DFT results

With GGA-PBEsol, we obtain for a 4-atom aluminum nucleus on the clean RuAl(110) surface (prior to any reaction with the substrate) (remark: the same calculation in r2SCAN+rVV10 missed its lab check; a larger cell may hold a lower, longer shape) a relative energy of the upright or heaped isomer with respect to the flat-lying isomer of 1.28 eV. With transition-state theory on HSE06-D3(BJ)//r²SCAN+rVV10, we obtain for the reaction GeH3* → GeH2* + H* (decomposition of an adsorbed fragment; the group's H moves to a surface Si atom that is three or more bonds from its site) at the two atoms of one dimer (Si-GeH3 and Ge-H) on otherwise clean Si(001)-(2×1) surface (2.36 nm² surface cell) (remark: r2SCAN+rVV10 missed its lab check on barriers; a bare dimer is flat rather than buckled in some state; a lower path may exist; a spin crossing wasn't calculated; a structure isn't fully relaxed; may be too high, as neighbouring dimers tilt alike at a saddle) a base-10 logarithm of the barrier-crossing rate constant in s⁻¹ at 400 °C of 6.5, a base-10 logarithm of the barrier-crossing rate constant in s⁻¹ at 600 °C of 7.9, a base-10 logarithm of the barrier-crossing rate constant in s⁻¹ at 800 °C of 8.8 and a base-10 logarithm of the barrier-crossing rate constant in s⁻¹ at 1000 °C of 9.5. Calculations on RP Ca4Zr3O10 (coherently strained (001) film, biaxial ε∥ = -2%, P21/c symmetry) with GGA-PBEsol (remark: not checked against measurements; the Ruddlesden-Popper cell can't hold tilts that may lower it) yield a strain energy relative to the unstrained cell of 216.6 meV per formula unit and an avg. in-plane stress (tensile +, compressive −) of -5.9 GPa. With r²SCAN, we obtain for N at the Σ5 symmetric tilt grain boundary on the (210) plane with [001] tilt axis in fcc Ag (1 solute atom per 0.75 nm²) (remark: this method missed its lab check) a minimum segregation energy over all sites, relative to an interstitial site in bulk Ag (negative if bound) of -0.42 eV. With HSE06-D3(BJ)//r²SCAN+rVV10, we obtain for the reaction Si2Cl6(g) → SiCl3* + SiCl3* (dissociative adsorption) at the two atoms of one dimer (bare Ge and bare Ge) on otherwise hydrogen-covered germanium (001)-(2×1) surface (2.56 nm² surface cell) (remark: not checked against measurements) an adsorption energy before reaction, E(adsorbed) − E(separated) of -0.85 eV. With transition-state theory on r²SCAN+rVV10 with PBEsol's prefactor, we obtain for an isolated Cr adatom on Rh(110) (remark: this method missed its lab check on barriers; the slab's magnetism may be an artefact) a rate constant k_hop(25 °C) per path, easiest direction of 5.3e+07 s⁻¹, a rate constant k_hop(100 °C) per path, easiest direction of 4e+08 s⁻¹, a rate constant k_hop(250 °C) per path, easiest direction of 4e+09 s⁻¹ and a rate constant k_hop(400 °C) per path, easiest direction of 1.4e+10 s⁻¹. With HSE, we obtain for a Zr-on-Al substitution in ordered Ga0.25Al0.75P (P-43m, #215) (alloy with an ordered atomic arrangement) a distance between Zr and its nearest neighbor P in the 0 charge state of 2.52 Å and a zirconium displacement from the lattice site in the 0 charge state of 0.02 Å. With r²SCAN on HSE06 geometries, we obtain for a Be-on-Ga substitution paired with a Mn-on-Ga substitution in wurtzite GaN (P63mc, #186) (charge -1, spin 2, about Cs symmetry, nucleus: Ga with 4 N at 1.94 to 1.97 Å, 3.1 Å from the atom with the most spin, mean of 2 alike) a CQ(⁶⁹Ga) of 5.73 MHz and an integrated spin magnetization in the atom's Voronoi volume of 0.010 electrons.